With SevenNet-0 (machine-learned potential), we obtain for PuF$_3$ (space group No. 176) a bulk modulus of 51 GPa.
Calculations on ScLiAlSn (space group Pmmm) with HSE12s yield a bulk modulus of 66 GPa.